Computed values

Crystal & Space group & Case & Method & Result \\
\hline
magnesium sesquicarbide (Mg$_2$C$_3$) & C2/m, monoclinic & -1.5% equibiaxial strain in (100) & LDA & computed minimum direct band gap 2.717 eV \\
MgB$_2$SeS$_3$ & Cm, monoclinic & +2.25% equibiaxial strain in (100) & optPBE-vdW & softest optical mode frequency at q = 0 (negative if unstable) 93.73 cm⁻¹ \\
AcOH & R$\bar{3}$m, rhombohedral & - & HSE06 & computed energy band gap 4.4 eV \\
LiHfRhSn intermetallic & F$\bar{4}$3m, cubic & - & vdW-DF3-opt1 & softest optical mode frequency at q = 0 (negative if unstable) 153.6 cm⁻¹ \\